compound	symmetry	system	method	result
orthorhombic Sr2Ir4SnSb3	C222	Ge atom occupying a Sb lattice site (5-fold site), substitution level 1/9	SevenNet-l3i5 (machine-learned potential)	substitution energy E_sub -0.03 eV
monoclinic CsAsH	C2/m	(010)-oriented surface, d_slab = 14.1 Å	GGA-PBEsol	E_vac − E_VBM 2.57 eV
trigonal PtCu2	P-3m1	(11-20)-oriented surface, d_slab = 8.0 Å	HSE06 hybrid DFT	electronic density of states near the Fermi level (within about 0.2 eV) 0.382 states/eV per atom
tetragonal HfZr12Al3	P4/mmm	neutral Zr vacancy (site 1 of 5), calculated in a cell of 32 atoms	r2SCAN meta-GGA	mean outward displacement of first-shell atoms from the defect site -0.029 Å; largest host-atom relaxation distance 0.086 Å